DFT results

1. ZrHfSiGe in Pm: PBEsol average DOS within approximately ±0.2 eV of the Fermi level 0.218 states/eV per atom
2. HfNbTi₂Si₄ (hafnium niobium titanium silicide) in Pmmm, no. 47: PBEsol average DOS within approximately ±0.2 eV of the Fermi level 0.570 states/eV per atom
3. HfMoCN in R3m, no. 160, cell parameters taken from TiHfCN: PBEsol average DOS within approximately ±0.2 eV of the Fermi level 0.360 states/eV per atom, avg. Fermi velocity vF 5.474 10⁵ m/s
4. C54 titanium disilicide in Fddd, no. 70, at 4.5 GPa: r2SCAN average DOS within approximately ±0.2 eV of the Fermi level 0.334 states/eV per atom, melting temperature 1963 K; vs experimental value: TiSi2 (C54 orthorhombic, Fddd) at ambient pressure: melting point 1540 °C